DFT results

Hf2Ir2CoNiAl2 (P-4m2), -1% uniaxial strain along [100] by PBEsol+DMFT → maximum dynamically screened moment of a d shell in the paramagnetic state 0.720 μB, largest instantaneous d-shell moment m_inst 1.520 μB, quasi-particle mass in units of the bare band mass 1.807
hexagonal YNi2Ga (P63/mmc, No. 194) by PBEsol+DMFT → maximum dynamically screened moment of a d shell in the paramagnetic state 0.050 μB, largest instantaneous d-shell moment m_inst 0.990 μB, quasi-particle mass in units of the bare band mass 1.170
tetragonal FeCo3Ni3 (I4mm, No. 107) by PBEsol+DMFT → maximum dynamically screened moment of a d shell in the paramagnetic state 1.859 μB, largest instantaneous d-shell moment m_inst 2.421 μB
orthorhombic Ni3Co3Ga2 (Pmmm, No. 47) by PBEsol+DMFT → maximum dynamically screened moment of a d shell in the paramagnetic state 0.919 μB, largest instantaneous d-shell moment m_inst 1.610 μB, quasi-particle mass in units of the bare band mass 2.286
cubic V4N (Pm-3m, No. 221) by PBEsol+DMFT → maximum dynamically screened moment of a d shell in the paramagnetic state 0.471 μB, largest instantaneous d-shell moment m_inst 2.029 μB, quasi-particle mass in units of the bare band mass 1.413
cubic Ti2FeGa (F-43m, No. 216), in the unit cell of Mn2FeGa by PBEsol+DMFT → maximum dynamically screened moment of a d shell in the paramagnetic state 0.394 μB, largest instantaneous d-shell moment m_inst 1.710 μB, quasi-particle mass in units of the bare band mass 1.305
tetragonal ordered Ba0.5Sr0.5Co2P4 (P4/mmm, No. 123), +3% biaxial strain parallel to (001) by PBEsol+DMFT → maximum dynamically screened moment of a d shell in the paramagnetic state 0.209 μB, largest instantaneous d-shell moment m_inst 1.375 μB, quasi-particle mass in units of the bare band mass 1.308
cubic perovskite LaCuO3 by PBEsol+DMFT → maximum dynamically screened moment of a d shell in the paramagnetic state 0.088 μB, largest instantaneous d-shell moment m_inst 0.941 μB, quasi-particle mass in units of the bare band mass 1.288
rhombohedral NiCu6 (R-3, No. 148) by PBEsol+DMFT → maximum dynamically screened moment of a d shell in the paramagnetic state 0.108 μB, largest instantaneous d-shell moment m_inst 0.957 μB, quasi-particle mass in units of the bare band mass 1.256
rhombohedral MgCrBr6 (R-3, No. 148) by PBEsol+DMFT → maximum dynamically screened moment of a d shell in the paramagnetic state 2.755 μB, largest instantaneous d-shell moment m_inst 3.089 μB
CoIr3 (Pm-3m) by PBEsol+DMFT → maximum dynamically screened moment of a d shell in the paramagnetic state 0.418 μB, largest instantaneous d-shell moment m_inst 1.536 μB, quasi-particle mass in units of the bare band mass 1.218
Heusler FeCo2Ge (Fm-3m) by PBEsol+DMFT → maximum dynamically screened moment of a d shell in the paramagnetic state 2.572 μB, largest instantaneous d-shell moment m_inst 2.760 μB
monoclinic Mn2Fe2PdNi3 (C2/m, No. 12) by PBEsol+DMFT → maximum dynamically screened moment of a d shell in the paramagnetic state 3.273 μB, largest instantaneous d-shell moment m_inst 3.490 μB
cubic FeCoAl4O8 (F-43m, No. 216) by PBEsol+DMFT (remark: not the ground state) → maximum dynamically screened moment of a d shell in the paramagnetic state 3.839 μB, largest instantaneous d-shell moment m_inst 3.860 μB
CoSn2 (I4/mcm), +0.8% biaxial strain in the (100) plane by PBEsol+DMFT → maximum dynamically screened moment of a d shell in the paramagnetic state 0.195 μB, largest instantaneous d-shell moment m_inst 1.397 μB, quasi-particle mass in units of the bare band mass 1.369
V4Re (I4/m) by PBEsol+DMFT → maximum dynamically screened moment of a d shell in the paramagnetic state 0.201 μB, largest instantaneous d-shell moment m_inst 1.867 μB, quasi-particle mass in units of the bare band mass 1.255
MnCo4Ge6 (I-42m) by PBEsol+DMFT → maximum dynamically screened moment of a d shell in the paramagnetic state 3.953 μB, largest instantaneous d-shell moment m_inst 4.040 μB
Cr3Au7 (C2/m) by PBEsol+DMFT (remark: not the ground state) → maximum dynamically screened moment of a d shell in the paramagnetic state 4.507 μB, largest instantaneous d-shell moment m_inst 4.566 μB
cubic Mn2FeAl (Fm-3m, No. 225) by PBEsol+DMFT (remark: not the ground state) → maximum dynamically screened moment of a d shell in the paramagnetic state 2.075 μB, largest instantaneous d-shell moment m_inst 2.642 μB
MnFe2PtNi2 (P4mm) by PBEsol+DMFT → maximum dynamically screened moment of a d shell in the paramagnetic state 3.394 μB, largest instantaneous d-shell moment m_inst 3.586 μB
hexagonal BaAu3Ni2 (P6/mmm, No. 191) by PBEsol+DMFT → maximum dynamically screened moment of a d shell in the paramagnetic state 0.250 μB, largest instantaneous d-shell moment m_inst 0.956 μB, quasi-particle mass in units of the bare band mass 1.871
tetragonal MgNi2Ga (P4/mmm, No. 123) by PBEsol+DMFT → maximum dynamically screened moment of a d shell in the paramagnetic state 0.065 μB, largest instantaneous d-shell moment m_inst 0.920 μB, quasi-particle mass in units of the bare band mass 1.249
tetragonal Mn2FePt2CoAl2 (P-4m2, No. 115) by PBEsol+DMFT → maximum dynamically screened moment of a d shell in the paramagnetic state 3.539 μB, largest instantaneous d-shell moment m_inst 3.700 μB
orthorhombic Ru2Co3Ga (Cmmm, No. 65) by PBEsol+DMFT → maximum dynamically screened moment of a d shell in the paramagnetic state 0.598 μB, largest instantaneous d-shell moment m_inst 1.577 μB, quasi-particle mass in units of the bare band mass 1.804